Calculated properties

| Formula | Space group | Case | Method | Remark | ω_max(Γ) [cm-1] |
|---|---|---|---|---|---|
| monoclinic Pb5Se4Te | C2/m, no. 12 | -0.75% uniaxial deformation along [001] | GFN1-xTB (tight binding) | without LO-TO splitting | 179 |
| tetragonal Au3AgCu2 | P4/mmm, no. 123 | - | hybrid DFT (HSE06) | without LO-TO splitting | 186 |
| trigonal SrSnTeO6 | P312, no. 149 | - | vdW-DF2 | without LO-TO splitting | 600 |
| tetragonal InAl2NAs2 | I-4m2, no. 119 | - | DFT (PBEsol) | without LO-TO splitting | 434 |